DFT results

## CuGaSeTe [I212121], +1.6% biaxial strain in the (100) plane
DFT-r2SCAN results
remark: without LO-TO splitting
highest zone-center phonon: 218 cm-1

## Al₂B₃P₄As [R3m]
DFT-PBEsol results
remark: without LO-TO splitting
highest zone-center phonon: 754 cm-1

## CdSnAsSb [R3m]
DFT-r2SCAN results
remark: without LO-TO splitting
highest zone-center phonon: 228 cm-1

## Co₃Ni [Pm3̄m], at 1.5 gigapascals
DFT (LDA) results
remark: without LO-TO splitting
highest zone-center phonon: 275 cm-1